First-principles data

crystal, space group, theory, average volume per atom [A^3/atom]
Sc6RhAs2, P-62m, r2SCAN meta-GGA, 20
Li5AgV2S6Se2, Cm, r2SCAN meta-GGA, 27